According to r2SCAN, a (0001) slab of mercury zirconium nitride Hg2Zr5N4 (R-3m) has a surface energy of 0.8 J/m². At the r2SCAN level, the (01-11) surface of Ca4Co2Al4Si9 (P-3m1) (no spin) shows a surface energy of 1.2 J/m². According to r2SCAN, the (110) surface of Rh3P2 (P-4m2) has a surface energy of 1.6 J/m². According to r2SCAN, a (101) slab of GeAs (germanium arsenide) (I4mm) has a surface energy of 0.3 J/m². According to r2SCAN, the (011) surface of WFeP (Pnma) has a surface energy of 2.1 J/m². According to r2SCAN, a (001) slab of yttrium thorium nitride YThN2 (I4_1/amd) has a surface energy of 1.1 J/m². At the PBE level, a (001) slab of barium calcium silicide BaCaSi (P4/nmm) shows a surface energy of 0.4 J/m². According to r2SCAN, the (20-21) surface of ZrIrSn (P-62m) has a surface energy of 1.5 J/m². At the r²SCAN+rVV10 level, a (111) slab of Sr2O(O2) (P4/mmm) (remark: perhaps lowered by a distortion) shows a surface energy of 0.7 J/m². At the r2SCAN level, a (01-12) slab of thallium molybdenum sulfide TlMo6S8 (R-3) shows a surface energy of 0.4 J/m². At the r2SCAN level, the (11-2) surface of CoRh3O6 (P21) (no spin) (remark: may be polar) shows a surface energy of 2.0 J/m². At the r²SCAN+rVV10 level, a (011) slab of intermetallic K3Au5In (Imma) shows a surface energy of 0.7 J/m². At the r²SCAN+rVV10 level, a (10-14) slab of BaInSiH (R-3m) shows a surface energy of 0.5 J/m². According to r2SCAN, a (001) slab of barium aluminum silicide BaAl2Si2 (I4/mmm) has a surface energy of 0.6 J/m². At the r²SCAN+rVV10 level, the (001) surface of Zr2Bi (I4/mmm) (another cut) shows a surface energy of 1.5 J/m². At the r2SCAN level, a (112) slab of intermetallic WBe12 (I4/mmm) shows a surface energy of 2.6 J/m². At the r2SCAN level, a (331) slab of intermetallic Y2NiCu (Fm-3m) (without spin polarization) shows a surface energy of 1.2 J/m². At the r²SCAN+rVV10 level, a (001) slab of ThAsS (P4/nmm) shows a surface energy of 0.8 J/m². According to PBE, a (0001) slab of CaLu3O2N2 (R-3m) has a surface energy of 1.1 J/m². At the r2SCAN level, a (100) slab of double perovskite Ba2YSbO6 (Fm-3m) shows a surface energy of 1.2 J/m². At the PBE level, a (100) slab of intermetallic ScAg2Al (Fm-3m) shows a surface energy of 1.3 J/m². At the r²SCAN+rVV10 level, a (011) slab of ordered ZrTa0.5Nb0.5 (Immm) shows a surface energy of 1.9 J/m². According to PBE, the (001) surface of LaAu (Pnma) has a surface energy of 0.8 J/m². At the PBE level, a (110) slab of intermetallic Th2Pd (I4/mcm) shows a surface energy of 1.3 J/m². According to r2SCAN, a (301) slab of Dy2S3 (dysprosium(III) sulfide) (Pnma) has a surface energy of 0.8 J/m². According to r²SCAN+rVV10, a (10-11) slab of lanthanum rhodium boride LaRh3B2 (P6/mmm) has a surface energy of 1.8 J/m². At the r2SCAN level, a (111) slab of intermetallic LiLu2Pt (Fm-3m) shows a surface energy of 1.1 J/m². According to PBE, a (10-10) slab of hexagonal PtSn has a surface energy of 0.9 J/m². At the r2SCAN level, a (11-21) slab of intermetallic LaNi2Cu3 (P6/mmm) (without spin polarization) shows a surface energy of 1.5 J/m². According to r2SCAN, a (001) slab of scandium hafnium silicide Sc2Hf4Si3 (I4/mcm) has a surface energy of 1.7 J/m². At the r2SCAN level, a (20-21) slab of palladium platinum silicide PdPtSi3 (P6_3mc) shows a surface energy of 1.2 J/m². At the r2SCAN level, the (10-10) surface of ZnIn2Ga2O7 (P63mc) (another cut) (remark: may be polar) shows a surface energy of 1.5 J/m².